Calculated properties

Al4Hf2ZrC6 in R3m, Sn substituting for Al (site 3 of 4), 1 in 16
functional: DFT-r2SCAN
density of states within about 0.4 eV of the Fermi level: 0.113 states/eV per atom

(11-20)-oriented ordered Hf<sub>0.25</sub>Ti<sub>0.75</sub>As<sub>0.5</sub>P<sub>0.5</sub> surface in No. 156, 3.6 Å thick film
functional: optB88-vdW
remark: doubtful: it includes the strain energy of another functional's geometry
surface energy: 1.4 J/m2

DyTiGe, slab cut parallel to the (001) plane, ≈8 Å thick, Dy → Sc substitution at the outermost Dy sites
functional: PBEsol+SOC
net moment: 0.0 μB/atom

CoAg<sub>3</sub>Cu<sub>2</sub> in No. 12
functional: OFR2
net moment: 0.3 μB/atom